Computed values

## YPt2Si (Pnma, #62), crystal structure from r²SCAN, lattice constants ordered c < b < a
r2SCAN results
Fermi velocity averaged over the Fermi surface: 4.01 ×10⁵ m/s

## clean m-HfO2(-111), Hf atom (bonded to 4 Cl, and to 2 O of the surface) of intact adsorbed HfCl4, θ = 0.76 nm⁻²
HSE06 ΔSCF on r2SCAN+rVV10 geometries results
remark: its lab check passed, but had no case like this; partly dissociated, with a bond stretched by over 18%; its calibration, in a metal, may not carry over; less sure for a transition metal in a compound
E_B(Hf 4f7/2) (adsorbate-free surface E_vac = 0, calibrated to one experimental line): 22.35 eV